Computed values

Formula & Case & Functional & Remark & Quadrupole coupling C_Q of ¹⁷O [MHz] \\
\hline
a-InGaZnO4 (cooling rate 270 K/ps) & O atom (bonded to 3 In and 1 Zn; 2.89 Å from the defect) at an O vacancy holding one H (charge +1; as H on metal; the missing O was bonded to 2 In and 2 Zn; nearest metals In at 1.9 Å, In at 2.4 Å, Zn at 2.8 Å, Zn at 2.8 Å and Zn at 3.0 Å) & LAK on r2SCAN geometries & such values missed their lab check; a learned potential made the glass & -2.11 \\